First-principles data

MS0 gives a two-dimensional crystal of Po2Bi2S (2L, parallel, top-layer Po over bottom-layer Bi) an IP of 4.79 eV.

DFT-PBEsol gives Cr3Si in Pm-3n, no. 223 a D(E) averaged from about 0.4 eV below to about 0.4 eV above E_F of 0.679 states/eV per atom.

DFT-PBEsol predicts that Rh2Ag in P-3m1 has a V/N of 14.5 Å³ per atom.

DFT (LDA) gives ScTlCu2O4 in P-3m1, no. 164 (1/1 SL) a D(E) averaged from about 0.4 eV below to about 0.4 eV above E_F of 0.506 states/eV per atom.

DFT-PBEsol gives Ti6ZnSn in P4/mmm, no. 123 (1/1 SL) a D(E) averaged from about 0.4 eV below to about 0.4 eV above E_F of 1.246 states/eV per atom.

DFT-PBEsol predicts that InBiTe2 in R-3m, no. 166 has a V/N of 32.2 Å³ per atom.

PET-MAD-S 1.6 (machine-learned potential) predicts that BaLaCuS3 in P21/m, no. 11 has a G_H of 26.99 GPa, a polycrystalline Young's modulus (Hill) of 68.66 GPa, a Poisson's ratio (Hill) of 0.272, a polycrystalline longitudinal sound velocity of 4.343 km/s, an aggregate shear-wave velocity V_S of 2.431 km/s and an elastic-constant Debye temperature T_D of 270.5 K.

HSE06+D3 predicts that 4H-SnSe2 in P63mc, no. 186 has a theoretical density of 5.704 g cm⁻³, a mean distance to the closest neighbouring atom of 2.699 Å, a length of lattice vector a of 3.812 Å, a unit-cell edge length c of 12.80 Å and a Se–neighbour distance averaged over the 3 closest atoms of 2.699 Å. As measured, SnSe2 (trigonal, P-3m1) has a density of 6.01 g/cm³.

r²SCAN+rVV10 predicts that TaRu2In in Fm-3m, no. 225 has a D(E) averaged from about 0.4 eV below to about 0.4 eV above E_F of 0.240 states/eV per atom.

WC gives ZnHgAs2P2 in R3m, no. 160 (1/1 SL) (remark: doubtful: it includes the strain energy of another functional's geometry) a ΔH_f of 0.17 eV per atom.

DFT-HSE06 predicts that InGaP2 in P-421m (2 + 2 superlattice) has a V/N of 24.1 Å³ per atom.

DFT-r2SCAN predicts that YCoFeSiGe in Pmn21 (2 + 2 superlattice) has a theoretical density of 6.694 g cm⁻³, a mean distance to the closest neighbouring atom of 2.417 Å, a length of lattice vector a of 3.943 Å, a unit cell dimension b of 7.898 Å, a unit-cell edge length c of 9.699 Å and a Ge–neighbour distance averaged over the 5 closest atoms of 2.356 Å.

MACE-MPA-0 (machine-learned potential) gives AuAl in P21/m, no. 11 (remark: doubtful) a V/N of 17.5 Å³ per atom.

HISS predicts that In4SeS in R3m (1 + 1 superlattice) has a V/N of 26.1 Å³ per atom.

BLYP gives ScWFe in Imma, no. 74 a magnetic moment of 0.16 μ_B/atom.

mBJ gives ZnGa2S4 in P-42m, no. 111 (remark: doubtful) a hole effective mass m_h* harmonically averaged over directions of 0.729 m_0.